Calculated properties

NiYB₂ (Amm2, orthorhombic) by PET-OMat-S (machine-learned potential) → G_VRH 58.08 GPa, VRH Young's modulus 151.1 GPa, maximum zone-centre phonon frequency ω_max of the modelled cell 987.4 1/cm, Poisson's ratio νH in the Hill approximation 0.301, polycrystalline P-wave velocity 6.279 km s⁻¹, shear sound speed (polycrystalline) 3.352 km s⁻¹
Mg2Sn2Se3Te (Cm), -3% biaxial strain in the (100) plane by DFT (r2SCAN) → cell parameter a 14.05 angstrom, unit-cell parameter b 4.013 angstrom, unit cell dimension c 7.168 angstrom, density 5.424 g/cm^3, mean NN distance 2.819 angstrom, shortest center-to-vertex distance in the Sn coordination polyhedron 2.918 angstrom
PdTi₂N (R3m, rhombohedral) by DFT (PBEsol) → electronic density of states near the Fermi level (within about 0.2 eV) 0.762 states/eV per atom, average electron speed at the Fermi level 2.464 10⁵ m/s, G_VRH 73.07 GPa, VRH Young's modulus 195.7 GPa, second-order elastic constant C11 315.6 GPa, second-order elastic constant C12 160.3 GPa
Mg₂Hg₂S₃Se (Pmm2, orthorhombic) by hybrid DFT (HSE06) (remark: without LO-TO splitting) → top zone-centre optical mode 363 1/cm